DFT results

1. Ti4C3N (R-3m), neutral N vacancy, 32-atom cell, from the pure elements: PET-MAD-S 1.6 (machine-learned potential) E<sub>f</sub> 2.97 eV
2. NbCo3 (P63/mmc), (0001) surface, 8.3 Å film: rSCAN calculated E<sub>gap</sub> 0.00 eV
3. ordered PbS<sub>0.5</sub>Se<sub>0.5</sub> (No. 99): PBE lattice parameter a 4.326 Å, unit cell dimension c 6.149 Å, mass per unit volume 7.581 g/cc, mean nearest-neighbour distance 2.951 Å, shortest interatomic distance d<sub>min</sub> 2.878 Å
4. α-quartz GeO<sub>2</sub>(0001) slab, 11.4 Å film: PBEsol mean nearest-neighbour distance 1.744 Å, film thickness t from the outermost nuclear positions 8.774 Å, shortest interatomic distance d<sub>min</sub> 1.737 Å